RPBE gives ZnO in P63mc, no. 186 (B4 structure, fully relaxed (pure) shear in the (10-11)[-12-10] system) (remark: the same calculation in r2SCAN missed its lab check) a theoretical shear strength at the first true-stress peak of 8.56 GPa.

HSE06 on r2SCAN+rVV10 geometries predicts that Er-doped zinc-blende AlN (50% of cations replaced) (fully relaxed, single Al24Er24N48 SQS) (remark: not checked against measurements; 4f levels left out) has an E_VBM − E_VBM(wurtzite), aligned at the anions of -0.08 eV and a CBM offset from the wurtzite phase with alignment at the anions of -0.20 eV.

r2SCAN + a Boltzmann size-effect model predicts that Ag in Fm-3m ((111) top surface, current along [10-1], single crystal with fully diffuse surfaces) (remark: not checked against measurements) has a ρ(295 K) of a square wire, w = h = 5 nm of 13.7 micro-ohm cm, a ρ(295 K) of a square wire, w = h = 10 nm of 8.11 micro-ohm cm and a ρ(295 K) of a square wire, w = h = 20 nm of 5.13 micro-ohm cm.

B3LYP-D4/C-PCM predicts that the aqueous oxidation of the Si-Si bond of SiH(SiH3)2-SiH3 (a cluster model of silicon) by peracetic acid with HF (concerted oxidation pathway, 3 extra explicit waters, 1 mol L⁻¹ pre-associated etchant) (remark: this method missed its lab check) has a Gibbs free energy increase at 25 °C between the two points that define the ωB97M-V barrier of 110.8 kJ mol⁻¹.

PBEsol on HSE06 geometries gives the B_C–F_C pair in 4H-SiC (4H polytype, charge +1, spin 1/2, on the quasi-cubic site of C and the quasi-cubic site of C, about C1 symmetry, nucleus: F with 2 Si at 1.84 to 1.86 Å, part of the defect, 2.54 Å from the atom with the most spin) (remark: this charge is never the stable one; in a test radical the isotropic part was over 25% off the all-electron value) a Fermi contact hyperfine constant for ¹⁹F of 1499 MHz and a ¹⁹F axial hyperfine parameter (A∥ − a_iso)/2 of 49.0 MHz.

r2SCAN-D4/SMD//B3LYP-D4 with no outer waters predicts that the aqueous conversion of [GeCl(OH)3] (tetrahedral, singlet) to [GeCl(OH)3(H2O)] (trigonal bipyramidal, singlet) (equation balanced using liquid H2O) (remark: not checked against measurements) has a ΔG° at 25 °C of 10.5 kJ mol⁻¹.

HSE06 gives the Al_Ga–V_Ga pair in β-Ga2O3 (charge -1, spin 1, on the Ga site with 4 O at a mean 1.84 Å and the Ga site with 4 O at a mean 1.84 Å, about C2h symmetry, nucleus: Ga with 6 O at 1.92 to 2.11 Å, 3.46 Å from the atom with the most spin, mean of 2 alike) (remark: the isotropic part lacks core polarization) a principal value of A(⁶⁹Ga) closest to zero of -0.66 MHz, an intermediate-magnitude principal value of the ⁶⁹Ga hyperfine tensor of -1.16 MHz and a principal value of A(⁶⁹Ga) with the greatest magnitude of -1.41 MHz.

harmonic transition-state theory on rev-vdW-DF2 predicts that the reaction CHOH* → CH* + OH* on Mo(321) (remark: this method missed its lab check on barriers) has a lg(k_fwd/s⁻¹) at 200 °C of 11.1, a lg(k_fwd/s⁻¹) at 300 °C of 11.5, a lg(k_fwd/s⁻¹) at 400 °C of 11.8 and a lg(k_rev/s⁻¹) at 300 °C, site-normalised, unit coverages of -9.8.

r2SCAN+rVV10 predicts that a C atom (bonded to H and 2 C, and to 2 W of the surface) of intact adsorbed hexafluoroacetylacetone (enol) on pristine W(110) (θ = 0.88 nm⁻²) has a bond length d(C-H) of 1.08 Å, a minimum C–C bond length of 1.47 Å, a maximum bond distance r_max(C–C) of 1.48 Å, a distance from C to the nearest surface W atom of 2.42 Å, a max. C-W bond length (adsorbate-substrate) of 2.57 Å and a vertical distance above the highest heavy atom of the adsorbate-free surface of 2.1 Å.

CCSD(T)//ωB97X-D3(BJ) gives the gas-phase dissociation Ir(MeCp) → Ir + MeCp (remark: not checked against measurements; includes a large, rough spin-orbit shift) a bond dissociation energy (BDE) at 0 K of 3.01 eV.

r2SCAN predicts that a Ga atom (bonded to 5 O; 3.93 Å from the defect) at interstitial H (charge -1; as H on metal; nearest metals In at 1.7 Å, Ga at 2.9 Å, In at 3.0 Å, In at 3.4 Å and In at 3.4 Å) in a-In–Ga–Zn–O with cation ratio In:Ga:Zn = 3:1:2 (remark: not checked against measurements; a learned potential made the glass; usually not the lowest form at this charge; without the cell's charged background, about 0.2 eV higher per unit of positive charge; with the core hole its sign may differ) has an initial-state Ga 1s core-level binding energy shift relative to the Ga average in the defect-free film of -0.12 eV and an initial-state Ga 1s core-level binding energy shift relative to the same atom in the defect-free structure of 0.07 eV.

rev-vdW-DF2 gives an adlayer of EtCp on Si-terminated NiSi2(111) (A = 1.15 nm²) a work function Φ at 3.5 nm⁻² of 3.98 eV, a mean net charge per adsorbate from Bader analysis, coverage 3.5 per nm² of -0.84 e, a work function Φ at 4.3 nm⁻² of 3.99 eV, a mean net charge per adsorbate from Bader analysis, coverage 4.3 per nm² of -0.77 e, a work function Φ at 5.2 nm⁻² of 3.75 eV and a mean net charge per adsorbate from Bader analysis, coverage 5.2 per nm² of -0.85 e.

rev-vdW-DF2 predicts that atomic H adsorbed on Ir(111), with a quarter layer of O in fcc hollows (2×2) (θ = 0.98 nm⁻²) has a shortest bond from adsorbate H to surface Ir of 1.60 Å.

HSE06-D3(BJ)//r2SCAN+rVV10 predicts that the reaction aniline → NHPh* + H* (by N-H scission) on hydroxyl-covered hexagonal La2O3(0001) (OH coverage 10.0 nm⁻²) (supercell area of 1.20 nm²) (remark: not checked against measurements; the product is barely a minimum; the slab has a lower form; the surface has many forms, and lower ones may exist) has a ΔEr for forming the adsorbed products from the non-interacting reactants of -0.95 eV.

CCSD(T) with measured sublimation enthalpies and rev-vdW-DF2's formation energy of the solid gives the reaction TiCpCl3(g) + 3 Al(CH3)3(g) + 9/2 H2(g) → TiAl(s) + AlCp(g) + AlCl3(g) + 9 CH4(g) a reaction enthalpy ΔH at T = 298 K of -3.90 eV.

r2SCAN predicts that a Ga atom (bonded to 4 O at 1.82 to 1.90 Å) in amorphous ternary oxide containing indium and gallium in a mole ratio of 2 to 1 (undefected host, quenched structure no. 2) (remark: such values missed their lab check; a learned potential made the glass) has a ⁷¹Ga quadrupolar coupling constant C_Q of 16.6 MHz and an electric field gradient asymmetry parameter of 0.83.

rev-vdW-DF2 gives a single Mo adatom on bare GaN(10-10) (remark: the same calculation in r2SCAN+rVV10 missed its lab check on barriers; the adatom is metastable, as it's lower once it enters or rearranges the surface; assumes that the spin changes freely along the path) an adatom migration barrier for hopping in the second most favorable direction of 2.311 eV.

transition-state theory on r2SCAN+rVV10 predicts that the reaction Si-O + H2O → Si-OH + H-O of one molecule with one Si-O bond in amorphous CaMgSi2O6 (at one 1.61 Å bond picked for a low transition state, with the attacked Si bonded to 4 O, and the leaving O to 1 Si and 3 Ca at angles of 94°, 105° and 136° to the bond) (remark: not checked against measurements; a learned potential made the glass; other bonds change too; the search is unsure in glasses with a metal; the highest of 2 saddles; includes the molecule's move from another atom, where it may react more easily; the attacked bond doesn't fully break; no tunnelling or back reaction) has a log10 of the first-order rate constant in s⁻¹ at 400 °C for a molecule adjacent to the bond of 5.4 and a log10 of the first-order rate constant in s⁻¹ at 900 °C for a molecule adjacent to the bond of 8.7.

r2SCAN on r2SCAN+rVV10 geometries predicts that the reaction Si-N + H2S → Si-SH + H-N of one molecule with one Si-N bond in hydrogenated amorphous silicon carbonitride (SiCN:H) with 39% H (modelled as Si36N22C28H54) (at one 1.75 Å bond picked as typical, with the attacked Si bonded to 1 N and 3 C, and the leaving N to 3 Si at angles of 119° and 143° to the bond) (remark: the same calculation in r2SCAN+rVV10 missed its lab check on reaction energies; the glass is a bond-switching model) has an overall reaction energy from the free gas molecule and guest-free glass to the product (negative if downhill) of 0.56 eV.

r2SCAN predicts that an O vacancy with added 2 F near the interface of amorphous SiO2 on amorphous InGaZnO4 (5.6 Å into the amorphous SiO2 from interface 1) (remark: one site in one model; not checked against measurements) has a ΔE_pass relative to F2 molecules, EF at mid-gap of a-InGaZnO4 (negative = exothermic) of -5.18 eV and a passivation reaction energy ΔE (reactants 2 HF, product H2, negative if exothermic), EF at amorphous InGaZnO4 midgap of 0.46 eV.

r2SCAN+rVV10 with HSE06 band edges predicts that the Ru_i defect in wurtzite CdSe (best-case growth conditions for incorporation, μ_Ru = 0 eV with the elemental standard state as zero) (remark: a lower state may be missing; an unsure finite-size correction; not checked against measurements) has a defect formation energy at the valence band maximum (q = +4) of 2.29 eV and a defect formation energy at the valence band maximum (q = +3) of 1.65 eV.

PBEsol on rescaled r2SCAN geometries gives one oxygen atom introduced into the amorphous Ti35Si22N43 structure (single cell, lowest-energy site, Ti neighbors at 1.94, 1.98, 2.05 and 2.39 Å, no ZPE) (remark: not checked against measurements; a learned potential made the glass) an E_sol (most stable site, per atom, vs. triplet O2 gas) of -3.78 eV.

ωB97M-V//ωB97X-D3(BJ) gives gaseous TaCl4(dmp) (name: tetrachloro(3-dimethylaminopropyl)tantalum) a Ta-centred 5d character of the orbital holding the additional electron in the structurally relaxed anion of 73 %, a Cl-centred 3p character of the orbital holding the additional electron in the structurally relaxed anion of 20 %, a proportion of the added electron's orbital lying outside the occupied shells of the free atoms at the optimized anion geometry of 6 % and a r_rms of the extra electron's orbital in the relaxed anion of 1.7 Å.

rev-vdW-DF2//r2SCAN+rVV10 predicts that the reaction Hf* + 4 Cl* + 2 CH3CN(g) → Hf vacancy + HfCl4(CH3CN)2(g) at a top Hf atom (originally bonded to 4 O and 3 Cl) on chlorinated monoclinic HfO2(-111) surface at a Cl coverage of 9.2 nm⁻² (cell area 1.31 nm²) (remark: not checked against measurements; includes the strain of a crowded layer; may include a rearrangement of the surface) has an energy change of the overall reaction per etched atom of -0.43 eV.

rev-vdW-DF2 on r2SCAN+rVV10 geometries predicts that the reaction C=C + H2O → C(OH)-CH of one molecule with one C=C bond in a-C:H network whose H atomic fraction is 36% (represented by C96H54) (at the bond with the lowest TS energy found) (remark: barely checked against measurements; the glass is a bond-switching model; probably about 0.2 eV too low, to judge by coupled cluster on molecules) has an ETS − E(lowest state of the molecule beside the bond) of 1.69 eV.

LAK on r2SCAN geometries predicts that an O vacancy holding one H (charge 0; as H on metal; the missing O was bonded to 1 In and 2 Ga; nearest metals In at 1.9 Å, Zn at 2.0 Å, In at 2.4 Å, In at 2.5 Å and Ga at 3.4 Å) in a-In–Ga–Zn–O with cation ratio In:Ga:Zn = 4:1:1 (remark: not checked against measurements; a learned potential made the glass; the structure isn't a minimum in HSE06; this form is never the stable one in HSE06) has a standard deviation of the full EPR spectrum due to In, Ga and H hyperfine splittings of 367.3 mT, an RMS field spread σB of the whole In, Ga and H EPR hyperfine pattern about its center of gravity (largest single-nucleus contribution excluded) of 8.6 mT and a spin participation ratio (as a fraction of a cell of about 170 atoms) of 0.041.

r2SCAN+rVV10 gives a 6-atom Mo nanocluster on a bare rutile TiO2(110) support (energetically preferred flat adsorption geometry) (remark: the program warned about an electronic state; depends on the slab's thickness) a closest Mo···Mo contact within the cluster of 2.21 Å, a shortest adsorbate–O(surface) distance of 2.05 Å, a total Bader charge of the cluster of 3.22 e, a cluster-projected net spin moment, Hirshfeld scheme of 0.0 Bohr magnetons and a cluster/support interaction energy with the isolated cluster kept at its adsorbed geometry (positive for attraction) of 10.88 eV.

RPBE ΔSCF on r2SCAN+rVV10 geometries predicts that a surface Co atom (bonded to 7 Si, and to N of the adsorbate; 0.6 Å below the adsorbate-free surface's top heavy atom) beside intact adsorbed Co(CO)3(NO) on bare CoSi2(111), ending in a Si-Co-Si trilayer (coverage 0.91 per nm²) (remark: its lab check passed, but had no case like this; its calibration, in a metal, may not carry over; at best metastable, as a reacted form is lower) has a Co 2p3/2 binding energy (referenced to the Fermi level, calibrated to one measured line) of 778.62 eV.

HSE06 on r2SCAN+rVV10 geometries gives monoclinic (P21/c) ZrO2 with La on 12.5% of the cation sites and compensating vacancies on 3.12% of the O sites, with the dopants clustered on neighbouring sites (stress-free, Zr28La4O62 cell) (remark: not checked against measurements; the polar phase is strongly distorted; a more distorted form of the stress-free monoclinic phase is lower) a highest occupied level relative to that of the polar Pca2_1 phase, aligned at the anions of 0.05 eV and a ΔE_CBM vs polar Pca21 phase (anion alignment) of 0.27 eV.

ωB97M-V//ωB97X-D3(BJ) predicts that the gas-phase dissociation SiCl(OMe)2⁺ → Si(OMe)2⁺ + Cl (remark: not checked against measurements) has a dissociation energy at 0 K of 4.64 eV.

rev-vdW-DF2 gives the band of the antisymmetric N-H stretch of hydrogen-bonded NH2 bonded to two Si (one mode per cell) at the reacting site after the step N-MoCl4* + NH3 → N-MoCl3(NH2)* + HCl (earlier: MoCl5 binds at N-H and loses Cl as HCl; one surface proton had also moved) on β-Si3N4(0001) with 6.0 NH2 and 6.0 NH per nm² (1.5 nm² cell) (remark: the product may have lower forms) an average bond length for the stretching mode of 1.062 Å.

PBEsol ΔSCF on r2SCAN+rVV10 geometries predicts that a surface Si atom (bonded to 2 Si and 4 Ti, and to C of the adsorbate; level with the adsorbate-free surface's top heavy atom) beside intact adsorbed CF3COOH on pristine (001) facet of C54-type TiSi2 (θ = 0.64 nm⁻²) (remark: its lab check passed, but had no case like this; the thin slab distorts; the surface is metastable, as it has a lower form) has a Si 2p3/2 binding energy (referenced to the Fermi level, calibrated to one measured line) of 99.53 eV and an EB(Si 2p3/2) − EB(substrate Si 2p3/2) of 0.37 eV.